DFT (r2SCAN) gives I substituting for Te (site 1 of 2) in Sc4SiTe3 (I4/mmm) (1 in 15) a density of states within about 0.4 eV of the Fermi level of 0.480 states/eV per atom.
DFT (r2SCAN) predicts that a lead atom occupying a gallium lattice site (site 1 of 3) in intermetallic La2Pt3InGa4 (No. 21) (1-in-12 replacement) has a density of states within about 0.4 eV of the Fermi level of 0.493 states/eV per atom.
DFT-PBEsol predicts that a neutral iron-site vacancy (site 2 of 2) in intermetallic YV4Fe8 (No. 139) (supercell of 26 atoms) (remark: doubtful) has a density of states within about 0.4 eV of the Fermi level of 1.230 states/eV per atom, a spin polarisation near the Fermi level of -3.40 %, a net spin moment of the cell of 13.19 μB and a largest spin moment on one atom of 1.443 μB.
DFT-PBEsol predicts that a neutral native scandium interstitial in intermetallic Sc8RuCu2 (No. 2) (supercell of 33 atoms) has a density of states within about 0.4 eV of the Fermi level of 0.918 states/eV per atom.
DFT (r2SCAN) gives a neutral tellurium-site vacancy (next to 2 Nb and 1 Re) in ReNbS2Te2 (No. 44) (supercell of 36 atoms) a density of states within about 0.4 eV of the Fermi level of 0.492 states/eV per atom.
BEEF-vdW predicts that a ruthenium atom occupying a gold lattice site in purple plague (Al2Au) (No. 225) (1-in-8 replacement) has a density of states within about 0.4 eV of the Fermi level of 0.355 states/eV per atom.
r2SCAN+rVV10 gives intermetallic CoNi2Cu2 (No. 107) a density of states within about 0.4 eV of the Fermi level of 0.875 states/eV per atom, a spin polarisation near the Fermi level of -62.86 % and a largest spin moment on one atom of 1.962 μB.
r2SCAN+SOC gives neutral antisite titanium on the palladium sublattice (site 3 of 5) in intermetallic TiPd14Sn (No. 123) (supercell of 32 atoms) a density of states within about 0.4 eV of the Fermi level of 0.800 states/eV per atom.
mBEEF gives a neutral cobalt-site vacancy in intermetallic Co2PtNi2Al3 (No. 65) (supercell of 32 atoms) a density of states within about 0.4 eV of the Fermi level of 0.517 states/eV per atom, a spin polarisation near the Fermi level of -25.73 %, a net spin moment of the cell of 9.563 μB and a largest spin moment on one atom of 1.328 μB.
HSE03 gives a germanium atom occupying a gallium lattice site in GaIn2As2Sb (No. 164) (1-in-4 replacement) a density of states within about 0.4 eV of the Fermi level of 0.408 states/eV per atom.
DFT-PBEsol gives a strontium atom occupying a calcium lattice site in intermetallic Ca2RhIn3 (No. 166) (1-in-8 replacement) a density of states within about 0.4 eV of the Fermi level of 0.535 states/eV per atom.
DFT-PBEsol predicts that a germanium atom occupying a silicon lattice site (site 4 of 4) in iridium platinum palladium silicide (IrPt2PdSi4) (No. 6) (Ge doping level: 12.5%) has a density of states within about 0.4 eV of the Fermi level of 0.238 states/eV per atom.
HISS gives intermetallic CaMg2Rh (No. 63) a density of states within about 0.4 eV of the Fermi level of 0.376 states/eV per atom.
HSE12s predicts that intermetallic AgIn5 (No. 123) has a density of states within about 0.4 eV of the Fermi level of 0.398 states/eV per atom.
DFT-PBEsol predicts that intermetallic CuAu5 (No. 10) has a density of states within about 0.4 eV of the Fermi level of 0.299 states/eV per atom.
DFT (r2SCAN) predicts that intermetallic SrAg3Ga (No. 107) has a density of states within about 0.4 eV of the Fermi level of 0.421 states/eV per atom.